r²SCAN ΔSCF on r²SCAN+rVV10 geometries gives a surface O atom (bonded to 2 H and La; donating an H bond to O; 0.1 Å above the adsorbate-free surface's top heavy atom) beside intact adsorbed acetylacetone (enol) on hydroxylated hexagonal La2O3(0001), with 10.0 OH per nm² (coverage 0.83 per nm²) (remark: its lab check passed, but had no case like this; one of several forms of this termination; the surface is metastable, as it has a lower form; the substrate's O line converged slowly; at best metastable, as a reacted form is lower; a bond of the surface opens) an initial-state component of the O 1s binding energy shift with respect to the substrate line of 2.69 eV.